DD-PBE0 on HSE06 geometries run on alpha-quartz silica in P3_221, no. 154, complex of aluminum substituting for silicon and the hydrogen interstitial, charge +1, spin 1/2, about C1 symmetry, nucleus: O with 1 Si at 1.61 Å and 1 Al at 1.69 Å, 2.65 Å from the atom with the most spin (remark: HSE06, which gave the structure, may spread the hole too far) finished: isotropic ¹⁷O hyperfine coupling a = -14.9 MHz, axial ¹⁷O hyperfine coupling b (A∥ = a + 2b) = -26.9 MHz, quadrupole coupling eQVzz/h of ¹⁷O = 4.12 MHz, net spin on the atom (in its Voronoi cell) = 0.153 electrons
HSE06 on r2SCAN+rVV10 geometries run on tetragonal (P42/nmc) Hf0.5Zr0.5O2 with Ga on 6.25% of the cation sites and compensating vacancies on 1.56% of the O sites, clamped to the polar phase's (001) plane at +1% biaxial strain, in its own lowest orientation, one quasi-random Hf15Zr15Ga2O63 cell (remark: not checked against measurements; the tetragonal cell is distorted, and is tetragonal only on average; the atoms moved further after the cell was relaxed, which leaves some stress) finished: calculated band gap (counting any defect levels) = 5.55 eV
LAK on r2SCAN geometries run on amorphous InGaZnO4 with a low mass density of 4.75 g cm⁻³, Zn atom (bonded to 5 O; to 4 O without the defect; 2.38 Å from the defect) at an O vacancy holding two H (charge +2; as one H on metal and a hydroxyl; the missing O was bonded to 2 In, 1 Ga and 1 Zn; nearest metals Zn at 2.0 Å, Ga at 2.1 Å, In at 2.6 Å, In at 2.7 Å and Ga at 3.3 Å) (remark: such values missed their lab check; a learned potential made the glass) finished: quadrupole coupling C_Q of ⁶⁷Zn = -20.7 MHz
r2SCAN+rVV10 run on initially bare α-Al2O3(0001), after replacing 2.9 O per nm² by 2 Cl each, 1.37 nm² cell finished: shift of the vacuum level from the unmodified surface (against the potential deep in the slab) = 2.65 eV
PBE0-D3(BJ)//ωB97X-D3(BJ) run on gaseous Ru(OH)3⁺, triplet, cation of: trihydroxoruthenium (remark: the singlet is spin-contaminated, so the true gap is probably about twice this) finished: electronic energy of the singlet relative to the triplet = 0.29 eV
optB88-vdW//rev-vdW-DF2 run on the reaction RuH(PF2)2(PF3)* → Ru(PF2)2(PF3)* + H* on Ru(0001) (remark: this method puts whole depositions too far uphill; a ligand is bound by another atom than usual) finished: reaction energy (each species adsorbed separately) = -0.16 eV
r2SCAN+rVV10 run on MoCl5 on AlN(0001), top Al atoms three-quarters NH2-terminated and one-quarter NH3-terminated, intact molecule, surface coverage 1.00 nm^-2 (remark: the gap nearly closes, so it's sensitive to the cell and method; the slab has an unscreened polarization field; at best metastable, as a reacted form is lower in r2SCAN+rVV10) finished: net Bader charge on the adsorbate = -0.33 e, vacuum level shift on adsorption = 0.62 eV, magnitude of the adsorbate's Hirshfeld spin moment = 1.32 μB
transition-state theory on rev-vdW-DF2//r2SCAN+rVV10 run on a-Si3N4 with an areal density of 4.3 per nm² for NH2 and 4.3 per nm² for NH, reaction RuO4 → RuO4* (in which the surface's Si-N bond parts) at a full inhibitor layer of butyltrihydroxysilane (bound by Si(nBu)(OH)3 + NH2* → SiC4H11O3* + NH3; 3.4 per nm²), less one molecule per cell,, 10 Pa gas pressure, 1.16 nm² cell (remark: not checked against measurements; a structure isn't fully relaxed; from a constrained structure, not a true saddle; its edge-sharing tetrahedra may be unusually reactive; one patch of a glass that a learned potential made; other bonds change too; the final products' energy is unknown; the reference layer relaxed to a lower form; the slab has a lower form; with estimated vibrations) finished: log10 of the net rate per site in s⁻¹, ignoring competing reactions (150 °C) = -45.2, log10 of the net rate per site in s⁻¹, ignoring competing reactions (250 °C) = -36.4, log10 of the net rate per site in s⁻¹, ignoring competing reactions (350 °C) = -30.4
rev-vdW-DF2//PBE0-D3(BJ) run on the gas-phase reaction Ru(cymene)(chd) → Ru(cymene) + chd, chd: 1,3-cyclohexadiene, cymene: p-cymene (remark: not checked against measurements) finished: reaction enthalpy at 298 K = 379.6 kJ/mol
CCSD(T)//ωB97X-D3(BJ) run on the gas-phase dissociative ionization e⁻ + NiCl(OH) → Ni(OH)⁺ + Cl + 2 e⁻ (remark: not checked against measurements) finished: thermochemical threshold energy at 0 K = 12.63 eV
CCSD(T)//PBE0-D3(BJ) run on gas-phase reaction AlI3 + H2S → AlI2(SH) + HI (remark: not checked against measurements; the saddle lies below the separated products; the barrier from the reactants' complex may be much higher) finished: activation enthalpy at 298 K (one step, from separated reactants) = 20.1 kJ/mol
transition-state theory on rev-vdW-DF2//r2SCAN+rVV10 run on Si(111) with every top Si atom bearing a single H, etch step (*Si)GeH2F + HF(g) → *SiH + GeH2F2(g) (HF breaking the last Ge-Si back bond), 1.15 nm² slab cell (remark: r2SCAN+rVV10 missed its lab check on barriers) finished: log10 of the rate of crossing the barrier in s⁻¹ (from the gas at 1 Torr, per free site, 25 °C) = -18.7, log10 of the rate of crossing the barrier in s⁻¹ (from the gas at 1 Torr, per free site, 250 °C) = -9.6, log10 of the rate of crossing the barrier in s⁻¹ (from the gas at 1 Torr, per free site, 600 °C) = -4.6, log10 of the rate constant of crossing the barrier in s⁻¹ (from the adsorbed state, 25 °C) = -14.8, log10 of the rate constant of crossing the barrier in s⁻¹ (from the adsorbed state, 250 °C) = -3.3, log10 of the rate constant of crossing the barrier in s⁻¹ (from the adsorbed state, 600 °C) = 2.8
r2SCAN+rVV10 run on amorphous Si2N2O, reaction Si-N + H2O → Si-OH + H-N of one molecule with one Si-N bond, at one 1.75 Å bond picked as typical, with the attacked Si bonded to 4 N, and the leaving N to 3 Si at angles of 90° and 151° to the bond (remark: a learned potential made the glass) finished: calculated gap of the cell at Γ (before the molecule comes) = 3.21 eV, calculated gap of the cell at Γ (with the molecule beside it, before it reacts) = 3.21 eV, calculated gap of the cell at Γ (at the transition state) = 3.29 eV, calculated gap of the cell at Γ (in the product) = 3.29 eV
DFT-r2SCAN run on amorphous In-Ga-Zn-O (In:Ga:Zn = 1:1:4), Zn atom (with a share of the trapped electrons; neighbours O at 1.99, 1.99 and 2.17 Å; nearest metal Ga at 2.51 Å; 1.54 Å from the defect) at an O vacancy (charge 0; the missing O was bonded to 1 Ga and 2 Zn; nearest metals Zn at 1.5 Å, Ga at 1.6 Å, Zn at 1.8 Å, Zn at 3.4 Å and In at 3.6 Å) (remark: such values missed their lab check; a learned potential made the glass; the sign means little, as η is near 1) finished: quadrupole coupling C_Q of ⁶⁷Zn = 17.3 MHz, field-gradient asymmetry η = 0.91
HSE06 on r2SCAN+rVV10 geometries run on polar orthorhombic (Pca21) Hf0.5Zr0.5O2 with Sr on 3.12% of the cation sites and compensating vacancies on 1.56% of the O sites, fully relaxed Zr16Hf15SrO63 supercell, one special quasi-random structure (remark: not checked against measurements) finished: calculated band gap (counting any defect levels) = 5.16 eV
DFT-r2SCAN run on peroxide defect formed by hole self-trapping (charge state +2) in amorphous In-Ga-Zn-O (In:Ga:Zn = 3:1:2), no more than a few Å from an O site at the VB top that originally had one Zn–O bond of 1.96 Å and In–O bonds of 2.05 and 2.07 Å, Fermi level at Ec, defect-free film taken as zero (remark: a learned potential made the glass; not checked against measurements, and a related check on crystals missed; one site in one model; the holes would rather be in the valence band) finished: formation energy (charge +2) = 2.36 eV